{"compound": "Ba2GaNbO6", "space_group": "P4/mmm", "system": "under uniaxial strain of -2.4% in the [100] direction, other dimensions fixed", "method": "HSE06", "remark": "doubtful", "directionally averaged hole effective mass (harmonic mean) [m_0]": 1.441}
{"compound": "AgReO4", "space_group": "I41cd", "method": "MVS", "remark": "doubtful", "directionally averaged hole effective mass (harmonic mean) [m_0]": 6.192}
{"compound": "Ba2Lu2O5", "space_group": "P4/mmm", "method": "WC", "remark": "doubtful", "directionally averaged hole effective mass (harmonic mean) [m_0]": 1.274}
{"compound": "ordered W0.5Mo0.5Se0.25Te1.75", "space_group": "P3m1", "system": "+2% strain applied along the [1-100] axis", "method": "LDA", "remark": "doubtful: the gap is so narrow that the bands may be inverted", "directionally averaged hole effective mass (harmonic mean) [m_0]": 1.339}
{"compound": "AgCNSe", "space_group": "Pnnm", "system": "on the lattice of AgCNS", "method": "PBEsol", "directionally averaged hole effective mass (harmonic mean) [m_0]": 0.608, "median optical excitation energy [eV]": 5.377}
{"compound": "β-BeO", "system": "ε_biax = +3% in the (100) plane", "method": "r2SCAN", "directionally averaged hole effective mass (harmonic mean) [m_0]": 1.476, "median optical excitation energy [eV]": 14.75, "strain energy [meV/atom]": 16.36, "mean in-plane normal stress in the tension-positive convention [GPa]": 12.23}
{"compound": "HfSn3S7Se", "space_group": "R3m", "system": "ε_biax = -1.6% in the (0001) plane", "method": "PBEsol", "directionally averaged hole effective mass (harmonic mean) [m_0]": 0.777, "strain energy [meV/atom]": 3.582, "mean in-plane normal stress in the tension-positive convention [GPa]": -1.512}
{"compound": "MgPb4SSe4", "space_group": "I4/m", "system": "ε_biax = -0.5% in the (001) plane", "method": "r2SCAN", "directionally averaged hole effective mass (harmonic mean) [m_0]": 0.223}
{"compound": "chalcopyrite CdSiAs2", "system": "ε_biax = -1.5% in the (100) plane", "method": "PBEsol", "directionally averaged hole effective mass (harmonic mean) [m_0]": 0.112, "strain energy [meV/atom]": 3.361, "mean in-plane normal stress in the tension-positive convention [GPa]": -1.459}
{"compound": "C9H8BrNO2", "space_group": "P-1", "method": "r2SCAN+D3(BJ)", "directionally averaged hole effective mass (harmonic mean) [m_0]": 1.679}
{"compound": "Ba2ZnO3", "space_group": "Immm", "system": "-1% strain applied along the [100] axis", "method": "HSE06", "remark": "doubtful", "directionally averaged hole effective mass (harmonic mean) [m_0]": 1.550}
{"compound": "C6H14P4O4Te2", "space_group": "P-1", "system": "ε_biax = +2.4% in the (001) plane", "method": "r2SCAN+D3(BJ)", "directionally averaged hole effective mass (harmonic mean) [m_0]": 2.556}